Computed values

When a N-for-Se substitution (N_Se) in orthorhombic ZnNa2Se2 [Ibam, orthorhombic] (25% N substitution) is calculated with DFT-PBE, the cell spin magnetic moment is 1 μB.
We ran DFT-r2SCAN on neutral antisite Te on the Cr sublattice (Te_Cr) in a sheet of GeCrTe3 (supercell of 30 atoms) and found that its cell spin magnetic moment is 16 μB and its highest spin moment of any atom is 3.452 μB.
When a P-for-O substitution (P_O) (site 3 of 8) in trigonal ordered Cd0.25Zn0.75O [P3m1, trigonal] (on 1 of 24 sublattice sites) is calculated with DFT-r2SCAN, the cell spin magnetic moment is 1.032 μB and the highest spin moment of any atom is 0.274 μB.
When a Sn-for-Sb substitution (Sn_Sb) (3-fold site) in a sheet of Sb2S3 (antimony(III) sulfide) (on 1 of 12 sublattice sites) is calculated with DFT-PBEsol (remark: doubtful), the cell spin magnetic moment is 0.500 μB and the highest spin moment of any atom is 0.106 μB.
When a Bi-for-Se substitution (Bi_Se) (site 2 of 3) in trigonal ordered MoSe1.5Te0.5 [P3m1, trigonal] (on 1 of 12 sublattice sites) is calculated with DFT (LDA) (remark: doubtful), the cell spin magnetic moment is 0.003 μB and the highest spin moment of any atom is 0.000 μB.
When a neutral missing Pb atom (v_Pb) in B1 lead(II) telluride (supercell of 32 atoms) is calculated with DFT-PBE (remark: doubtful), the cell spin magnetic moment is 0.499 μB and the highest spin moment of any atom is 0.053 μB.
When a Ba-for-Rb substitution (Ba_Rb) in orthorhombic MnRb2S2 [Ibam, orthorhombic] (25% Ba substitution) is calculated with DFT-r2SCAN, the cell spin magnetic moment is 9 μB and the highest spin moment of any atom is 4.014 μB.
We ran DFT (LDA) on Br substituting for Se in TiSnS3Se [P3m1] (1 in 4) (remark: doubtful) and found that its cell spin magnetic moment is 0.000 μB and its highest spin moment of any atom is 0.000 μB.
When a neutral missing Sb atom (v_Sb) in monoclinic CdSbS2Br [C2/m, monoclinic] (supercell of 30 atoms) is calculated with DFT (LDA) (remark: doubtful: the moment doesn't fit the electron count, so bands are partly filled on this k-mesh), the cell spin magnetic moment is 0.646 μB and the highest spin moment of any atom is 0.064 μB.
When a neutral missing Ge atom (v_Ge) in β-germanium(IV) nitride (supercell of 28 atoms) is calculated with DFT-PBEsol, the cell spin magnetic moment is 4 μB and the highest spin moment of any atom is 0.724 μB.
We ran r2SCAN+D3(BJ) on a F-for-O substitution (F_O) (site 3 of 10) in monoclinic ScYSiO5 [C2, monoclinic] (on 1 of 20 sublattice sites) and found that its cell spin magnetic moment is 1 μB and its highest spin moment of any atom is 0.271 μB.
When Hg substituting for Al (site 1 of 5) in Al5As4Sb [R3m] (1 in 20) is calculated with DFT-PBEsol (remark: doubtful: the moment doesn't fit the electron count, so bands are partly filled on this k-mesh), the cell spin magnetic moment is 0.550 μB and the highest spin moment of any atom is 0.046 μB.
We ran DFT-PBEsol on a neutral missing Mg atom (v_Mg) (site 1 of 2) in rhombohedral ordered Mg0.6Zn0.4O [R-3m, rhombohedral] (supercell of 40 atoms) (remark: doubtful: the moment doesn't fit the electron count, so bands are partly filled on this k-mesh) and found that its cell spin magnetic moment is 0.547 μB and its highest spin moment of any atom is 0.141 μB.
We ran AM05 on a neutral missing Cl atom (v_Cl) (site 2 of 2) in monoclinic Li3Na3Cl4I2 [P2/m, monoclinic] (supercell of 24 atoms) and found that its cell spin magnetic moment is 1 μB and its highest spin moment of any atom is 0.036 μB.
We ran PBEsol+D3(BJ) on S substituting for Cl in β-MgCl2 [P-3m1] (under +1% of biaxial strain in the (0001) plane, 1 in 36) and found that its cell spin magnetic moment is 1 μB and its highest spin moment of any atom is 0.769 μB.
We ran DFT (LDA) on a neutral Li interstitial in Li2HfWO6 [R3] (40-atom cell) (remark: doubtful) and found that its cell spin magnetic moment is 0.013 μB and its highest spin moment of any atom is 0.004 μB.